Calculated properties

According to HSE06, tetragonal Cs2TiOF4 (space group No. 129) has a calculated E_g (direct) of 6.06 eV.
At the HSE06 level, trigonal CsInMo2O8 (space group No. 147) shows a calculated E_g (direct) of 5.71 eV.